Computed values

formula & space group & case & theory & remark & result \\
\hline
hexagonal yttrium & P6$_{3}$/mmc, no. 194 & decohesion between adjacent (01$\bar{1}$2) planes, cut across the 1.42 Å interlayer gap & r2SCAN & a lower, probably false magnetic state was set aside & traction at a rigid opening displacement of 0.15 Å 3.20 GPa; traction at a rigid opening displacement of 0.3 Å 5.57 GPa; traction at a rigid opening displacement of 0.45 Å 7.17 GPa; traction at a rigid opening displacement of 0.6 Å 8.13 GPa; traction at a rigid opening displacement of 0.8 Å 8.73 GPa; traction at a rigid opening displacement of 1 Å 8.89 GPa \\
Ru & P63/mmc & cleavage through a sheet of Ta on Ru sites in the (0001) plane, 3.95 Ta per nm² or 1 per 4 primitive cells of the plane, neutral cell, cut between atomic planes 2.13 Å apart & r2SCAN & - & traction at a rigid opening displacement of 2.2 Å 7.85 GPa \\
cubic copper & Fm$\bar{3}$m, no. 225 & (111) cleavage with Ru replacing Cu atoms at the fracture plane, Ru areal density 9.04 nm⁻², i.e. 1 per 2 in-plane primitive cells, uncharged cell, interlayer spacing 2.06 Å at the cut & r2SCAN & - & traction at a rigid opening displacement of 0.25 Å 21.2 GPa; traction at a rigid opening displacement of 0.45 Å 25.2 GPa; traction at a rigid opening displacement of 0.65 Å 24.0 GPa; traction at a rigid opening displacement of 0.9 Å 20.0 GPa; traction at a rigid opening displacement of 1.4 Å 11.4 GPa; traction at a rigid opening displacement of 2.2 Å 4.26 GPa \\
hexagonal tantalum nitride & P$\bar{6}$m2, no. 187 & decohesion between adjacent (10$\bar{1}$1) planes, isostructural with WC, split between atomic planes initially 1.59 Å apart, exposing Ta on one face and N on the opposite face & r2SCAN & r2SCAN probably overstates the clean faces' magnetism & traction at a rigid opening displacement of 0.15 Å 35.3 GPa; traction at a rigid opening displacement of 0.3 Å 53.6 GPa; traction at a rigid opening displacement of 0.45 Å 60.9 GPa; traction at a rigid opening displacement of 0.54 Å 61.9 GPa; traction at a rigid opening displacement of 0.6 Å 61.6 GPa; traction at a rigid opening displacement of 0.8 Å 55.3 GPa \\